vdW-DF-C09 run on monoclinic ReV2S6 (Cm) finished: electronic density of states near the Fermi level (within about 0.2 eV) = 0.418 states/eV per atom
PBEsol run on Mg4Se3S (P-43m) finished: formation energy from the elements = -1.26 eV per atom